formula, symmetry, system, functional, remark, result
Al5Mo, R-3c, -, RPBE, not checked against measurements, "E_f(Schottky) per formula unit, defects at infinite separation 4.90 eV; antisite pair formation energy (non-interacting defects) 2.97 eV; aluminum vacancy-interstitial pair formation energy, defects far apart 5.06 eV"
Al3Ti, I4/mmm, D022 structure, r2SCAN, not checked against measurements; uses lower magnetic states in which it wasn't relaxed, "E_f(Schottky) per formula unit, defects at infinite separation 8.61 eV; antisite pair formation energy (non-interacting defects) 2.68 eV; aluminum vacancy-interstitial pair formation energy, defects far apart 4.63 eV; titanium vacancy-interstitial pair formation energy, defects far apart 6.32 eV"
NiSi2, Fm-3m, -, RPBE, not checked against measurements; which defect holds an off-stoichiometry is unsure, "E_f(Schottky) per formula unit, defects at infinite separation 2.08 eV; antisite pair formation energy (non-interacting defects) 1.86 eV; nickel vacancy-interstitial pair formation energy, defects far apart 2.95 eV; silicon vacancy-interstitial pair formation energy, defects far apart 4.00 eV"
Pt2Si, I4/mmm, -, PBEsol, not checked against measurements, "E_f(Schottky) per formula unit, defects at infinite separation 3.88 eV; antisite pair formation energy (non-interacting defects) 5.57 eV; platinum vacancy-interstitial pair formation energy, defects far apart 3.77 eV; silicon vacancy-interstitial pair formation energy, defects far apart 4.02 eV"
NbSi2, P6222, -, PBEsol, not checked against measurements, "E_f(Schottky) per formula unit, defects at infinite separation 7.51 eV; antisite pair formation energy (non-interacting defects) 6.59 eV; niobium vacancy-interstitial pair formation energy, defects far apart 8.38 eV; silicon vacancy-interstitial pair formation energy, defects far apart 5.91 eV"
Ni2Al3, P-3m1, -, PBEsol, not checked against measurements, "E_f(Schottky) per formula unit, defects at infinite separation 10.38 eV; antisite pair formation energy (non-interacting defects) 3.02 eV; nickel vacancy-interstitial pair formation energy, defects far apart 1.24 eV; aluminum vacancy-interstitial pair formation energy, defects far apart 3.51 eV"
Hf2Si, I4/mcm, -, RPBE, not checked against measurements, "E_f(Schottky) per formula unit, defects at infinite separation 9.70 eV; antisite pair formation energy (non-interacting defects) 6.06 eV; hafnium vacancy-interstitial pair formation energy, defects far apart 10.90 eV; silicon vacancy-interstitial pair formation energy, defects far apart 6.81 eV"
ScAl, Pm-3m, -, r2SCAN, not checked against measurements, "E_f(Schottky) per formula unit, defects at infinite separation 1.68 eV; antisite pair formation energy (non-interacting defects) 1.95 eV; scandium vacancy-interstitial pair formation energy, defects far apart 4.96 eV; aluminum vacancy-interstitial pair formation energy, defects far apart 4.24 eV"
YSi, Cmcm, -, RPBE, not checked against measurements, "E_f(Schottky) per formula unit, defects at infinite separation 3.85 eV; antisite pair formation energy (non-interacting defects) 6.96 eV; yttrium vacancy-interstitial pair formation energy, defects far apart 8.34 eV; silicon vacancy-interstitial pair formation energy, defects far apart 4.86 eV"
Mo5Si3, I4/mcm, -, PBEsol, not checked against measurements, "E_f(Schottky) per formula unit, defects at infinite separation 10.81 eV; antisite pair formation energy (non-interacting defects) 2.70 eV; molybdenum vacancy-interstitial pair formation energy, defects far apart 7.35 eV; silicon vacancy-interstitial pair formation energy, defects far apart 6.42 eV"
Ti5Si3, P63/mcm, -, RPBE, not checked against measurements, "E_f(Schottky) per formula unit, defects at infinite separation 18.51 eV; antisite pair formation energy (non-interacting defects) 4.74 eV; titanium vacancy-interstitial pair formation energy, defects far apart 5.32 eV; silicon vacancy-interstitial pair formation energy, defects far apart 3.45 eV"
Al2La, Fd-3m, -, PBEsol, not checked against measurements, "E_f(Schottky) per formula unit, defects at infinite separation 4.42 eV; antisite pair formation energy (non-interacting defects) 3.43 eV; aluminum vacancy-interstitial pair formation energy, defects far apart 4.75 eV; lanthanum vacancy-interstitial pair formation energy, defects far apart 7.18 eV"
Al2Ca, Fd-3m, -, PBEsol, not checked against measurements, "E_f(Schottky) per formula unit, defects at infinite separation 4.29 eV; antisite pair formation energy (non-interacting defects) 2.97 eV; aluminum vacancy-interstitial pair formation energy, defects far apart 4.28 eV; calcium vacancy-interstitial pair formation energy, defects far apart 6.34 eV"
Al3Nb, I4/mmm, D022 structure, RPBE, not checked against measurements, "E_f(Schottky) per formula unit, defects at infinite separation 6.86 eV; antisite pair formation energy (non-interacting defects) 4.23 eV; aluminum vacancy-interstitial pair formation energy, defects far apart 5.38 eV; niobium vacancy-interstitial pair formation energy, defects far apart 8.31 eV"
Re2Al, I4/mmm, -, RPBE, not checked against measurements, "E_f(Schottky) per formula unit, defects at infinite separation 7.48 eV; antisite pair formation energy (non-interacting defects) 2.65 eV; rhenium vacancy-interstitial pair formation energy, defects far apart 10.07 eV; aluminum vacancy-interstitial pair formation energy, defects far apart 9.67 eV"
LuSi, Cmcm, -, PBEsol, not checked against measurements, "E_f(Schottky) per formula unit, defects at infinite separation 4.52 eV; antisite pair formation energy (non-interacting defects) 7.10 eV; lutetium vacancy-interstitial pair formation energy, defects far apart 8.69 eV; silicon vacancy-interstitial pair formation energy, defects far apart 5.38 eV"